Compound  Case  Functional  Remark  Activation barrier for ferroelectric switching [meV per formula unit]  Energy of the switched state relative to the initial state, with the dopant sites unchanged [meV per formula unit]  Switched charge density along c divided by two (P$_{s}$) [μC/cm²]  Spontaneous polarisation normal to the film surface, P$_{s}$,⊥ [μC/cm²]
Pca2₁ Hf$_{0.5}$Zr$_{0.5}$O$_{2}$ with 6.25% Sr on cation sites, compensated by vacancies on 3.12% of O sites  biaxially strained (-2%) (111) film, single Hf$_{15}$Zr$_{15}$Sr$_{2}$O$_{62}$ SQS, coherent polarization reversal, O-crossing path through Pbcm (cation planes traversed)  r2SCAN+rVV10  not checked against measurements  117.8  0.6  61.9  36.9